| Compound | System | Method | Remark | Result |
|---|---|---|---|---|
| MoO2Cl2 on the bare ruthenium (0001) surface | coverage 0.99 per nm², intact | r2SCAN+rVV10 | partly dissociated, with a bond stretched by over 18%; at best metastable, as a reacted form is lower in r2SCAN+rVV10 | min. d(Cl–Ru), adsorbate Cl to surface Ru 2.53 Å; min. d(Mo–Ru), adsorbate Mo to surface Ru 2.44 Å; min. d(O–Ru), adsorbate O to surface Ru 2.08 Å; largest Δd(Mo-Cl) on adsorption 0.451 Å; largest Δd(Mo-O) on adsorption 0.111 Å |
| MoCl5 adsorbed on bare RuO2(110) | coverage 0.85 per nm², intact | rev-vdW-DF2 | at best metastable, as a reacted form is lower in r2SCAN+rVV10 | min. d(Cl–Ru), adsorbate Cl to surface Ru 2.41 Å |